Computed values

HSE06 hybrid DFT run on CsFeH3CP2O10 (P21/c) finished: computed min. direct gap = 4.18 eV
r2SCAN meta-GGA run on K2NbO2F3 (Pnma) finished: K 3p PDOS per atom integrated over occupied states = 6.0, K 3p-band center vs. VBM (occupied states) = -10.70 eV, Nb 4d PDOS per atom integrated over occupied states = 2.5, Nb 4d-band center vs. VBM (occupied states) = -3.10 eV, O 2p PDOS per atom integrated over occupied states = 4.8, O 2p-band center vs. VBM (occupied states) = -1.40 eV
HSE06 hybrid DFT run on Li2MgCdAs2 (P-4m2, #115) finished: computed bandgap = 1.56 eV
r2SCAN meta-GGA run on YbZr2F11 (Ibam, #72) finished: electric field gradient Vzz at Zr = -6.56 ×10²¹ V/m², ηQ(Zr) = 0.58, Zr NQCC (absolute value) = 27.9 MHz, highest zero-field quadrupole resonance frequency of the Zr nuclei = 7.92 MHz
r2SCAN+U run on CuMg30ZnO32 (P4/mmm, #123) finished: depth of the opposite-spin VBM below the overall VBM = 0.33 eV, conduction band edge splitting ΔEc between spin channels = 2.71 eV
r2SCAN meta-GGA run on LaMg3Ga2 (Immm, #71) finished: N(EF) = 0.20 per eV per atom
r2SCAN meta-GGA run on MgCoRh2N (P4/mmm) finished: plasma energy = 3.05 eV, root-mean-square Fermi velocity = 2.77 ×10⁵ m/s, ρ0 × λ = 16.8 ×10⁻¹⁶ Ω m², smallest intraband plasma frequency = 2.26 eV, largest principal value of ωp = 3.38 eV, ρλ along the most favorable axis = 13.7 ×10⁻¹⁶ Ω m²
r2SCAN meta-GGA run on Nb3As (P42/n, #86) finished: elastic stiffness C11 = 258 GPa, elastic stiffness C12 = 176 GPa, elastic stiffness C13 = 146 GPa, elastic stiffness C33 = 274 GPa, elastic stiffness C44 = 69.7 GPa, elastic stiffness C66 = 110 GPa
r2SCAN+rVV10 run on SnGeSe2 (P21/m) finished: percentage of solar radiation absorbed by an opaque slab = 40 %, luminous transmittance T_lum for a 10 nm thin film = 9 %, width of the hyperbolic region = 0.00 eV, interband ε2 averaged over 800–2500 nm = 18
r2SCAN+U run on GdV2O4 (C2, #5) finished: me* = 7.90 m0
r2SCAN meta-GGA run on Bi2O2(SeO4) (Ccce) finished: average Bader volume of Bi = 17.6 Å^3, average Bader volume of Se = 7.6 Å^3, average Bader volume of O = 13.7 Å^3
r2SCAN meta-GGA run on Ni2PtCu (Cmmm) finished: Ni 3d PDOS per atom integrated over occupied states = 8.8, barycentre of the filled part of the Ni 3d band referenced to the Fermi energy = -1.80 eV, Pt 5d PDOS per atom integrated over occupied states = 9.0, barycentre of the filled part of the Pt 5d band referenced to the Fermi energy = -3.98 eV, Cu 3d PDOS per atom integrated over occupied states = 9.8, barycentre of the filled part of the Cu 3d band referenced to the Fermi energy = -2.65 eV
r2SCAN meta-GGA run on Rb2LiRhF6 (Fm-3m, #225) finished: n-type DOS effective mass = 6.3 m0, effective conduction band density of states (300 K) = 3.9e+20 cm⁻³, energy offset of the second conduction band from the first = 0.26 eV, effective hole mass = 9.2 m0, hole density-of-states effective mass = 28 m0, VB effective density of states at 300 K = 3.8e+21 cm⁻³
r2SCAN meta-GGA run on Ca3Zn2Si3 (Cmcm, #63) finished: ρ × λ (worst axis) = 59.8 ×10⁻¹⁶ Ω m²
r2SCAN+U shifted to the HSE06 gap run on BaFeO4 (Pnma) finished: index of refraction for a-polarized light (589 nm) = 2.28, index of refraction along b at a wavelength of 589 nm = 2.19, refractive index at 589 nm for light polarized along c = 2.20
r2SCAN meta-GGA run on Mg2Ni3Ga (P63/mmc) finished: ε2^inter(0.5 eV) = 66, ε2^inter(0.75 eV) = 52, ε2^inter(1 eV) = 45, ε2^inter(1.25 eV) = 31, ε2^inter(1.5 eV) = 26, ε2^inter(2 eV) = 15